Q: What does r²SCAN+rVV10 give for SrPd$_2$(111) [Fd$\bar{3}$m] on a PbTiO$_3$(100) [P4mm] substrate?
A: The smallest cross-interface atomic separation is 2.14 Å and the interface dipole is -0.67 eV.